Computed values

## tantalum dioxide (P2_1/c, No. 14), reaction: anode_Li
the RPA on a reaction (on r2SCAN's orbitals, with some energies from r2SCAN+rVV10) results
remark: from its rivals
RPA average voltage vs. Li down to 0.05 V: 0.96 V